First-principles data

Q: What does mBEEF give for HfN4NbTa2 (space group P3m1)?
A: The density of states within about 0.2 eV of the Fermi level is 0.190 states/eV per atom.

Task: estimate the Stillinger-Weber (force field) result for CdSeTe4Zn4 (space group R3m) (remark: without LO-TO splitting).
Answer: highest zone-center phonon frequency 299 cm-1